Crystal; Space group; System; Functional; Remark; Maximum zone-center phonon frequency (no LO-TO splitting) [cm^-1]
NiAu; P4/nmm, No. 129; at 8 GPa; HSE06; "doubtful: the cell isn't fully relaxed; without LO-TO splitting"; 258